Simulation summary

When lacunar spinel AlMo$_{4}$S$_{8}$ (space group F$\bar{4}$3m) is calculated with DFT (PBEsol), the energy of formation is -0.93 eV/atom.